Calculated properties

## (112̄0)-oriented ordered Ga₀.₅Al₀.₅BN₂ surface (No. 156), film 7.2 angstroms in thickness
r2SCAN results
electron affinity: 2.8 eV

## wurtzite CdO, substitutional Ag impurity at the Cd site (Ag_{Cd}), -1% equibiaxial strain parallel to (0001), Ag doping level 5.56%
PBEsol results
net spin moment of the cell: 1.074 μB
largest spin moment on one atom: 0.311 μB

## HfZrTi2N4 (Cmmm)
PBE results
lattice constant a: 6.279 Å
lattice constant b: 8.848 Å
lattice constant c: 3.137 Å

## ordered Ga₀.₅Al₀.₅P₀.₅Sb₀.₅ (No. 160)
PBEsol results
remark: doubtful: the gap is so narrow that the bands may be inverted
hole mass (harmonic mean over directions): 0.130 m_e